Calculated properties

Formula, Space group, Case, Functional, Remark, Formation energy [eV]
Ti-Ag-Al compound Ti₅AgAl₄, P4/mmm, "neutral silver vacancy defect, 40 atoms per supercell, pure elements as reference", MS-B86bl, doubtful: it includes the strain energy of another functional's geometry, 1.70
Pd5Au2Zn2, C2/m, "neutral Pd vacancy (next to 3 Au, 6 Pd and 3 Zn), 36-atom cell, from the pure elements", HSE06 hybrid DFT, doubtful: it includes the strain energy of another functional's geometry, 1.41
rubidium sodium platinum fluoride RbNaPtF₆, P312, "neutral fluorine vacancy defect, 27 atoms per supercell, pure elements as reference", DFT-LDA, doubtful: it includes the strain energy of another functional's geometry, 4.07
ZrSn3S5Se3, P3m1, "neutral S vacancy (site 4 of 5), 36-atom cell, from the pure elements", r2SCAN+D3(BJ), -, 1.76